Computed values

At the HSE12s level, PdTeSe(010) surface (P21/m, no. 11) (11.7 Å thick film) shows a workfunction of 5.19 eV.
At the N12 level, NiPtBi2(11-20) surface (P-3m1, no. 164) (6.4 Å thick film) shows a workfunction of 4.07 eV.
According to DFT (LDA), Y6ZnSe5(010) surface (C2/m, no. 12) (6.1 Å thick film) has a workfunction of 3.25 eV.
At the DFT (LDA) level, a (001) film of Fe2Pt (about 11 Å thick, with Cu for the outermost Fe) shows a workfunction of 5.07 eV.
According to HSE03, the (101) surface of NiCu2Al3 (P4/mmm) (11.2 Å film) has a workfunction of 4.18 eV.
According to DFT-r2SCAN, VPdS2(11-20) surface (P-6m2, no. 187) (4.6 Å thick film) has a workfunction of 4.83 eV.
According to DFT-r2SCAN, WMoPd4(101) surface (P4/mmm, no. 123) (10.6 Å thick film) has a workfunction of 4.53 eV.
According to r²SCAN+SOC, Rh2CuAl8(010) surface (C2/m, no. 12) (6.8 Å thick film) has a workfunction of 4.41 eV.
At the WC level, a (10-10) film of Ba7Sr4Ca (about 12 Å thick (on the ordered crystal's own axes), with Rb for the outermost Ba) shows a workfunction of 0.93 eV.
According to WC, V9W(010) surface (P21/m, no. 11) (6.3 Å thick film) has a workfunction of 4.50 eV.
At the HSE12s level, Ba2LaAg6(10-10) surface (P6/mmm, no. 191) (7.2 Å thick film) shows a workfunction of 2.82 eV.
According to DFT (LDA), a Pb dopant on a Sb site (Pb_{Sb}) in a sheet of Sb2Te3 (5.56% Pb doping) has a workfunction of 5.18 eV.
According to DFT-PBEsol, MnNi3Ga(001) surface (C2/c, no. 15) (8.2 Å thick film) has a workfunction of 4.91 eV.
According to PBEsol+SOC, TaCo5Al4(101) surface (P4/mmm, no. 123) (8.2 Å thick film) (remark: doubtful) has a workfunction of 4.23 eV.
According to WC, the (100) surface of LaRhNiSi2 (P4/nmm) (8.2 Å film) has a workfunction of 3.72 eV.
At the WC level, BaSr3Pd(110) surface (Cmc21, no. 36) (22.2 Å thick film) shows a workfunction of 1.03 eV.
At the N12 level, Ta5Mo(010) surface (Cmmm, no. 65) (6.9 Å thick film) shows a workfunction of 4.55 eV.
At the MS-B86bl level, HfTi3Ga2(010) surface (Pmc21, no. 26) (8.3 Å thick film) shows a workfunction of 4.08 eV.
At the DFT-r2SCAN level, the (101) surface of FeBi2 (I4/mcm) (4.4 Å film) shows a workfunction of 3.87 eV.
At the DFT (LDA) level, Fe2Pd8Al(100) surface (C2/m, no. 12) (19.8 Å thick film) shows a workfunction of 4.55 eV.
At the optB88-vdW level, HfZr2TiN4(11-20) surface (P-6m2, no. 187) (4.6 Å thick film) shows a workfunction of 3.80 eV.
At the DFT (LDA) level, MgNbZn2(110) surface (P4/mmm, no. 123) (6.2 Å thick film) shows a workfunction of 4.12 eV.
At the DFT-PBEsol level, Ag7Cu(110) surface (P4/mmm, no. 123) (6.1 Å thick film) shows a workfunction of 4.39 eV.
According to DFT-r2SCAN, LaScPt2Ge2(11-20) surface (P-3m1, no. 164) (8.7 Å thick film) has a workfunction of 4.10 eV.